First-principles data

| Crystal | Space group | Case | Functional | Remark | Result |
|---|---|---|---|---|---|
| M'-GdTaO4 | - | substitutional Nb impurity at the Ta site (Nb_Ta), 1 out of 4 | SOGGA | - | net spin magnetic moment per cell 28 μB; largest local spin magnetic moment μ_spin 6.786 μB |
| wurtzite-derived BeSiN2 | - | substitutional Bi impurity at the Si site (Bi_Si), 1 out of 16 | vdW-DF2 | - | net spin magnetic moment per cell 0.999 μB; largest local spin magnetic moment μ_spin 0.170 μB |
| monoclinic In4AlP4Sb | Cm | neutral In vacancy defect (Vac_In) (site 2 of 4), simulation box of 30 atoms | DFT-LDA | doubtful: the moment doesn't fit the electron count, so bands are partly filled on this k-mesh | net spin magnetic moment per cell 0.803 μB; largest local spin magnetic moment μ_spin 0.248 μB |
| Cu2CdGeTe4 | I-42m | Lu substituting for Cd, 1 in 4 | HSE06 hybrid DFT | doubtful | net spin magnetic moment per cell 0.250 μB; largest local spin magnetic moment μ_spin 0.033 μB |
| trigonal zirconium titanium tin selenide ZrTiSn2Se8 | P3m1 | neutral Se vacancy defect (Vac_Se) (site 8 of 8), simulation box of 48 atoms | DFT-LDA | doubtful: the moment doesn't fit the electron count, so bands are partly filled on this k-mesh | net spin magnetic moment per cell 1.126 μB; largest local spin magnetic moment μ_spin 0.164 μB |
| orthorhombic gallium aluminum arsenide GaAl2As3 | Cmc2_1 | neutral Ga vacancy defect (Vac_Ga), simulation box of 72 atoms | DFT-LDA | doubtful: the moment doesn't fit the electron count, so bands are partly filled on this k-mesh | net spin magnetic moment per cell 1.325 μB; largest local spin magnetic moment μ_spin 0.475 μB |
| 1T-TiS2 | - | substitutional Ru impurity at the Ti site (Ru_Ti), 1 out of 9 | PBEsol+SOC | doubtful: the moment doesn't fit the electron count, so bands are partly filled on this k-mesh | net spin magnetic moment per cell 0.939 μB; largest local spin magnetic moment μ_spin 0.428 μB; maximum absolute m_orb over all atomic sites 0.052 μB |
| triclinic CaGe2O5 | P-1 | substitutional Ta impurity at the Ca site (Ta_Ca), 1 out of 4 | DFT (PBEsol) | doubtful: the moment doesn't fit the electron count, so bands are partly filled on this k-mesh | net spin magnetic moment per cell 0.852 μB; largest local spin magnetic moment μ_spin 0.109 μB |
| Hf3SnS8 | P2/m | La substituting for Hf (site 1 of 2), 1 in 6 | HSE06+D3(BJ) | doubtful | net spin magnetic moment per cell 0.500 μB; largest local spin magnetic moment μ_spin 0.145 μB |
| YHfCoAs2 | P63mc | neutral As-on-Co antisite, 30-atom cell | B3PW91 | doubtful: the moment doesn't fit the electron count, so bands are partly filled on this k-mesh | net spin magnetic moment per cell 1 μB; largest local spin magnetic moment μ_spin 0.807 μB |
| rhombohedral TeO3 | R-3c | substitutional B impurity at the Te site (B_Te), 1 out of 8 | r2SCAN meta-GGA | - | net spin magnetic moment per cell 1 μB; largest local spin magnetic moment μ_spin 0.371 μB |
| beta-ZnP2 | P21/c | B substituting for Zn (site 1 of 2), 1 in 8 | DFT (PBEsol) | doubtful: the k-mesh, or the interpolation on it, may be too coarse | net spin magnetic moment per cell 0.304 μB; largest local spin magnetic moment μ_spin 0.038 μB |